{"formula": "PuNpLi2Br8", "sg": "No. 2", "xc": "r2SCAN+rVV10", "electron density of states mass [m_e]": 10, "effective density of conduction states at 300 K [per cm³]": 8.1e+20, "distance to the next conduction band of its spin [eV]": 0.00, "distance to the conduction bottom of the other spin [eV]": 1.68, "hole mass [m_e]": 13, "hole density of states mass [m_e]": 5.3}
{"formula": "12R-Rb2LiFeF6", "sg": "R-3m", "xc": "r2SCAN+U", "electron density of states mass [m_e]": 18, "effective density of conduction states at 300 K [per cm³]": 1.9e+21, "distance to the next conduction band of its spin [eV]": 0.02, "distance to the conduction bottom of the other spin [eV]": 0.40, "hole mass [m_e]": 29, "hole density of states mass [m_e]": 21}
{"formula": "K2PtI6O18", "sg": "No. 148", "xc": "r2SCAN", "electron density of states mass [m_e]": 21, "effective density of conduction states at 300 K [per cm³]": 2.5e+21, "distance to the next conduction band [eV]": 0.00, "hole mass [m_e]": 6.5, "hole density of states mass [m_e]": 12, "effective density of valence states at 300 K [per cm³]": 1e+21}
{"formula": "C2H8N2O7V2Zn2", "sg": "No. 4", "xc": "r2SCAN+U+rVV10", "electron density of states mass [m_e]": 16, "effective density of conduction states at 300 K [per cm³]": 1.6e+21, "distance to the next conduction band [eV]": 0.00, "hole mass [m_e]": 11, "hole density of states mass [m_e]": 8.4, "effective density of valence states at 300 K [per cm³]": 6.1e+20}
{"formula": "K4HI2Cl", "sg": "No. 10", "xc": "r2SCAN+rVV10", "electron density of states mass [m_e]": 0.82, "effective density of conduction states at 300 K [per cm³]": 1.9e+19, "distance to the next conduction band [eV]": 0.83, "hole mass [m_e]": 9.2, "hole density of states mass [m_e]": 10, "effective density of valence states at 300 K [per cm³]": 7.9e+20}
{"formula": "BaMnSiSe4", "sg": "P21/m", "xc": "r2SCAN+rVV10", "electron density of states mass [m_e]": 1.1, "effective density of conduction states at 300 K [per cm³]": 3e+19, "distance to the next conduction band of its spin [eV]": 0.24, "hole mass [m_e]": 1.0, "hole density of states mass [m_e]": 1.6, "effective density of valence states at 300 K [per cm³]": 5.2e+19}
{"formula": "Ti2Ca3O7", "sg": "No. 36", "xc": "r2SCAN", "electron density of states mass [m_e]": 2.3, "effective density of conduction states at 300 K [per cm³]": 8.7e+19, "distance to the next conduction band [eV]": 0.01, "hole mass [m_e]": 7.4, "hole density of states mass [m_e]": 14, "effective density of valence states at 300 K [per cm³]": 1.3e+21}
{"formula": "InGaUBr6", "sg": "P-31c", "xc": "r2SCAN+U", "electron density of states mass [m_e]": 11, "effective density of conduction states at 300 K [per cm³]": 9.7e+20, "distance to the next conduction band of its spin [eV]": 0.00, "distance to the conduction bottom of the other spin [eV]": 1.02, "hole mass [m_e]": 0.86, "hole density of states mass [m_e]": 0.56}
{"formula": "RuBaOF4", "sg": "No. 57", "xc": "r2SCAN", "electron density of states mass [m_e]": 15, "effective density of conduction states at 300 K [per cm³]": 1.4e+21, "distance to the next conduction band of its spin [eV]": 0.00, "hole mass [m_e]": 38, "hole density of states mass [m_e]": 13, "effective density of valence states at 300 K [per cm³]": 1.2e+21}
{"formula": "GdBiO3", "sg": "Cm", "xc": "r2SCAN", "electron density of states mass [m_e]": 1.1, "effective density of conduction states at 300 K [per cm³]": 2.9e+19, "distance to the next conduction band of its spin [eV]": 0.15, "hole mass [m_e]": 3.7, "hole density of states mass [m_e]": 7.7, "effective density of valence states at 300 K [per cm³]": 5.4e+20}
{"formula": "PuNpRa2O6", "sg": "No. 225", "xc": "r2SCAN", "electron density of states mass [m_e]": 6.0, "effective density of conduction states at 300 K [per cm³]": 3.7e+20, "distance to the next conduction band of its spin [eV]": 0.38, "hole mass [m_e]": 14, "hole density of states mass [m_e]": 9.0, "effective density of valence states at 300 K [per cm³]": 6.7e+20}
{"formula": "RbBaPdF6", "sg": "Imma", "xc": "r2SCAN", "electron density of states mass [m_e]": 4.6, "effective density of conduction states at 300 K [per cm³]": 2.5e+20, "distance to the next conduction band of its spin [eV]": 0.05, "hole mass [m_e]": 2.1, "hole density of states mass [m_e]": 8.1, "effective density of valence states at 300 K [per cm³]": 5.8e+20}
{"formula": "ZrNp3Rb2O12", "sg": "No. 166", "xc": "r2SCAN", "electron density of states mass [m_e]": 4.0, "effective density of conduction states at 300 K [per cm³]": 2e+20, "distance to the next conduction band of its spin [eV]": 0.03, "hole density of states mass [m_e]": 23, "effective density of valence states at 300 K [per cm³]": 2.7e+21, "distance to the next valence band of its spin [eV]": 0.00}
{"formula": "AgSbSe2", "sg": "No. 15", "xc": "r2SCAN", "electron density of states mass [m_e]": 0.83, "effective density of conduction states at 300 K [per cm³]": 1.9e+19, "distance to the next conduction band [eV]": 0.00, "hole mass [m_e]": 0.26, "hole density of states mass [m_e]": 0.76, "effective density of valence states at 300 K [per cm³]": 1.7e+19}
{"formula": "Ag3K7O8", "sg": "No. 1", "xc": "r2SCAN", "electron density of states mass [m_e]": 12, "effective density of conduction states at 300 K [per cm³]": 1.1e+21, "distance to the next conduction band [eV]": 0.07, "hole mass [m_e]": 19, "hole density of states mass [m_e]": 15, "effective density of valence states at 300 K [per cm³]": 1.4e+21}
{"formula": "Pt2PdCoO6", "sg": "No. 65", "xc": "r2SCAN+U", "electron density of states mass [m_e]": 3.7, "effective density of conduction states at 300 K [per cm³]": 1.8e+20, "distance to the next conduction band of its spin [eV]": 0.24, "hole mass [m_e]": 1.4, "hole density of states mass [m_e]": 4.1, "effective density of valence states at 300 K [per cm³]": 2.1e+20}
{"formula": "Mn2Si2O7", "sg": "No. 63", "xc": "r2SCAN+U", "electron density of states mass [m_e]": 3.7, "effective density of conduction states at 300 K [per cm³]": 1.8e+20, "distance to the next conduction band of its spin [eV]": 0.15, "hole mass [m_e]": 7.6, "hole density of states mass [m_e]": 10, "effective density of valence states at 300 K [per cm³]": 7.9e+20}
{"formula": "Al5P3Se3", "sg": "No. 25", "xc": "r2SCAN", "electron density of states mass [m_e]": 0.41, "effective density of conduction states at 300 K [per cm³]": 6.6e+18, "distance to the next conduction band [eV]": 0.17, "hole mass [m_e]": 0.95, "hole density of states mass [m_e]": 2.2, "effective density of valence states at 300 K [per cm³]": 8.4e+19}
{"formula": "LiCa2Fe2N3", "sg": "C2/c", "xc": "r2SCAN", "electron density of states mass [m_e]": 2.6, "effective density of conduction states at 300 K [per cm³]": 1.1e+20, "distance to the next conduction band of its spin [eV]": 0.37, "hole mass [m_e]": 1.0, "hole density of states mass [m_e]": 2.0, "effective density of valence states at 300 K [per cm³]": 6.9e+19}
{"formula": "VLiN2", "sg": "No. 122", "xc": "r2SCAN", "electron density of states mass [m_e]": 0.65, "effective density of conduction states at 300 K [per cm³]": 1.3e+19, "distance to the next conduction band [eV]": 0.80, "hole mass [m_e]": 1.7, "hole density of states mass [m_e]": 4.7, "effective density of valence states at 300 K [per cm³]": 2.6e+20}
{"formula": "YOF", "sg": "No. 61", "xc": "r2SCAN", "electron density of states mass [m_e]": 1.9, "effective density of conduction states at 300 K [per cm³]": 6.8e+19, "distance to the next conduction band [eV]": 0.07, "hole mass [m_e]": 1.8, "hole density of states mass [m_e]": 4.5, "effective density of valence states at 300 K [per cm³]": 2.4e+20}
{"formula": "VNi2BO6", "sg": "No. 62", "xc": "r2SCAN+U", "electron density of states mass [m_e]": 15, "effective density of conduction states at 300 K [per cm³]": 1.4e+21, "distance to the next conduction band of its spin [eV]": 0.00, "hole mass [m_e]": 4.8, "hole density of states mass [m_e]": 6.9, "effective density of valence states at 300 K [per cm³]": 4.5e+20}
{"formula": "VRbCl6", "sg": "No. 12", "xc": "r2SCAN+rVV10", "electron density of states mass [m_e]": 3.3, "effective density of conduction states at 300 K [per cm³]": 1.5e+20, "distance to the next conduction band [eV]": 0.00, "hole mass [m_e]": 2.1, "hole density of states mass [m_e]": 4.2, "effective density of valence states at 300 K [per cm³]": 2.1e+20}
{"formula": "H10B2N2", "sg": "No. 7", "xc": "r2SCAN+rVV10", "electron density of states mass [m_e]": 2.3, "effective density of conduction states at 300 K [per cm³]": 8.8e+19, "distance to the next conduction band [eV]": 0.14, "hole mass [m_e]": 2.5, "hole density of states mass [m_e]": 3.7, "effective density of valence states at 300 K [per cm³]": 1.8e+20}